Simulation summary

compound; space group; method; volume [Å³/atom]
HgMo₃Te₃; #176; DFT (r2SCAN); 28
Ni8CuZn2Si12P; F-43m; DFT-PBEsol; 13